| crystal | symmetry | case | functional | remark | result | measured |
|---|---|---|---|---|---|---|
| Ti₂DyLaO₅S₂ | I4mm | - | r2SCAN | without LO-TO splitting | top zone-centre optical mode 886 cm-1 | - |
| NaZnSnSb | P21 | (20-1) surface | r2SCAN | - | γ_surf 0.4 J/m2 | - |
| Ti₂MgBi₂PbO₉ | P3c1 | - | MPB, on r2SCAN with the gap of HSE06 | - | smallest distance between the centers of two waveguides for 450 nm light 506 nm | - |
| Zr₂SrBaSeS₅ | P2₁/m | - | r2SCANh | - | theoretical Eg^dir 1.56 eV; theoretical band gap with SOC 1.52 eV; mass density 4.41 g/cm^3; ΔE vs. competing phases 2 meV/atom | - |
| SnMg₂N | P6₃/mmc | - | r2SCAN | - | spin polarization of the current (negative for minority spin) 0.00 %; smallest principal value of the plasma frequency tensor 1.88 eV; maximum plasma frequency over all directions 7.37 eV; ρλ 15.4 10⁻¹⁶ Ω m²; resistivity–mean free path product along the most favorable axis 11.2 10⁻¹⁶ Ω m²; highest ρλ among the transport axes 65.1 10⁻¹⁶ Ω m² | - |
| Sn₂TeSe | Pmc2₁ | - | r2SCAN+rVV10 | - | volume per atom 30 A^3/atom | - |
| C₁₇H₅₀Br | P1 | - | r2SCAN | - | photon-energy span of the optically clear window above the lowest-lying plasmon mode 7.20 eV; energy width of the hyperbolic regime 0.74 eV; C* (CIE L*C*h) 39; CIELAB L* 45; color coordinate a* 5; b* component in CIE L*a*b* color space 38 | - |
| HgMg₁₃Si₇ | R3 | - | r2SCAN | - | magnetic moment per atom 0.0 μB per atom | - |
| Cu3WO6 | Pa-3 | temperature: 300 | Boltzmann equation in r2SCAN+U | without scattering by spins | κl,avg at T = 300 K from r²SCAN+U 1.48 W/m-K; lattice thermal conductivity along the least conductive direction at 300 K (BTE, r2SCAN+U) 1.48 W/m-K; lattice thermal conductivity anisotropy κ_max/κ_min at 300 K (r2SCAN+U, BTE) 1.00 | - |
| SiTeO₄ | P2₁/m | - | r2SCAN+D4 | - | G-modulus 33 GPa; elastic modulus (E) 79 GPa | - |
| PdSi₃P₄ | I-42m | - | r2SCAN+rVV10 | - | bulk modulus 113 GPa | - |
| GaInCdGeP₄ | I-4 | temperature: 300 | Boltzmann equation in PET-MAD, on a structure that the potential relaxed and DFT didn't | - | mean phonon thermal conductivity κph at 300 K from the Peierls-Boltzmann equation with a learned interatomic potential 19.96 W/m-K; largest principal value of the lattice thermal conductivity tensor at 300 K (machine learning interatomic potential, phonon BTE) 20.83 W/m-K; lowest directional lattice thermal conductivity at 300 K from the Boltzmann transport equation with a machine-learning interatomic potential 18.21 W/m-K; κL anisotropy (max/min) at 300 K from the phonon BTE with an ML potential 1.14; mean phonon thermal conductivity κph at 300 K for isotopically pure material (Boltzmann transport, machine-learned force field) 20.84 W/m-K; phonon ⟨Γ/ω⟩ at 300 K (MLIP, BTE) 0.52 % | - |
| zirconium mononitride (ZrN) | P6₃/mmc | - | anisotropic Eliashberg theory in r2SCAN | - | r2SCAN superconducting critical temperature from the anisotropic Eliashberg equations 0.0 K | ZrN (cubic, Fm-3m): superconducting temperature 10.4 K |
| MgTi3Ta2Mo2C8 | R-3m | - | r2SCAN | - | mass density 8.03 g/cm^3; ΔE vs. competing phases 79 meV/atom; atomization energy per atom 7.05 eV/atom; DOS(EF) 0.11 per eV per atom | - |
| Ni5Mn3O12 | R-3 | double counting: following, bands: r2scan, kelvin: 600, wavelength: 633 | r2SCAN+DMFT at 600 K with no U on the anions, paramagnetic, at long wavelengths | - | DMFT refractive index n in the long-wavelength limit 3.06 | - |
| Au₄Pt | I4/mmm | - | r2SCAN, from the Fermi surface | - | mean plasma frequency 7.18 eV | - |
| Rb3TlZn6O8 | P21 | temperature: 300 | Boltzmann equation in r2SCAN | - | isotropic average of the lattice thermal conductivity tensor at 300 K (Boltzmann transport, r2SCAN meta-GGA) 1.29 W/m-K; lattice thermal conductivity along the least conductive direction at 300 K (BTE, r2SCAN) 1.09 W/m-K; lattice thermal conductivity anisotropy ratio κ_max/κ_min at 300 K (BTE, r2SCAN) 1.48; r2SCAN average phonon linewidth-to-frequency ratio at 300 K 3.3 %; wave-like tunneling fraction of the lattice thermal conductivity at 300 K calculated with r2SCAN 30 % | - |
| RbCs₅O | Immm | - | r2SCAN+rVV10 | the magnetic order is undecided | maximum local magnetic moment 0.06 μB; saturation magnetisation μ_0M_s 0.00 T | - |
| CaF2-type nickel disilicide | - | spin-orbit: if heavy | anisotropic Eliashberg theory in r2SCAN | - | r2SCAN superconducting critical temperature from the anisotropic Eliashberg equations with any spin–orbit coupling (SOC) correction applied 0.0 K | - |
| ZnCu₂GeTeS₃ | Cm | - | phonons at Γ and the response to a field (r2SCAN) | - | AMSET input static dielectric constant ε0 12.2; effective POP energy 33 meV | - |
| CuAu-ordered AlGaN₂ | - | temperature: 300, grain: 20 | HSE06 | - | c-axis lattice thermal conductivity at 300 K from the Boltzmann transport equation with HSE06 122.88 W/m-K | - |
| Ge₅Te₄Se | R3m | - | r2SCAN+rVV10 | - | E_f -0.1 eV/atom | - |
| Al₄GaN₅(11-20) | R3m | - | r2SCAN | - | ionisation energy 5.6 eV | - |
| CoZrSb | P6₃mc | - | r2SCAN | - | magnetic moment per atom 0.0 μB per atom | - |
| SnNa₂S₃ | C2/m | - | r2SCAN+rVV10 | - | E_f -1.1 eV/atom | - |
| Ge₃Te₅S | Cc | temperature: 300 | r2SCAN | - | lattice thermal conductivity along the c axis at 300 K (BTE, r2SCAN) 0.31 W/m-K | - |
| PtPdS₂ | Pmmm | temperature: 300 | HSE06 | - | c-axis lattice thermal conductivity at 300 K from the Boltzmann transport equation with HSE06 53.04 W/m-K | - |
| Li2TeO3 | P-1 | - | r2SCAN+D4 | - | G-modulus 21 GPa; elastic modulus (E) 50 GPa | - |
| AlK₂OHF₅ | P2 | - | r2SCAN+rVV10 | - | G-modulus 18 GPa; elastic modulus (E) 46 GPa | - |
| HfCaTeO₆ | P312 | temperature: 300 | r2SCAN | - | lattice thermal conductivity along the c axis at 300 K (BTE, r2SCAN) 3.36 W/m-K | - |
| AlAgGe₂As₄ | I-4 | - | r2SCAN | - | bulk modulus 68 GPa | - |
| PtSiS | Pbca | - | Boltzmann equation in the hybrid HSE06 | - | coherence (tunnelling) conductivity normalised to total κL at 300 K (HSE06 + BTE) 0.38 %; κL,max/κL,min at 300 K (HSE06, BTE) 1.53; phonon thermal conductivity κph in the direction where it is lowest, from the Boltzmann equation with HSE06 at 300 K 22.98 W/m-K; average phonon linewidth as a percentage of frequency at 300 K from a BTE calculation at the HSE06 level 0.27 %; orientation-averaged phonon thermal conductivity at 300 K calculated with the HSE06 hybrid functional 30.5 W/m-K | - |